First-principles data

ferroelectric LiNbO3 in R3c, Ag on Nb's site by r2SCAN → Bader charge of the Ag atom (defect charge +6) 1.39 e, Bader charge of the Ag atom (defect charge +4) 1.37 e, Bader charge of the Ag atom (defect charge +3) 1.38 e, Bader charge of the Ag atom (defect charge 0) 1.59 e, Bader charge of the Ag atom (defect charge -1) 1.46 e, Bader charge of the Ag atom (defect charge -3) 1.10 e
ordered In0.75Al0.25As in P-43m, Ag at the In position, alloy with an ordered atomic arrangement by r2SCAN+rVV10 → Bader charge of the Ag atom (defect charge -1) 0.11 e, Bader charge of the Ag atom (defect charge -2) 0.07 e